DFT results

LDA gives a 6-layer stack of WS2 in AbA BcB CaC AbA BcB CaC stacking (sites lettered from the bottom, anions in capitals) (remark: not checked against measurements) a VBM energy with the top-side vacuum level set to zero of -5.395 eV and a CBM energy referenced to the top-surface vacuum level of -4.585 eV.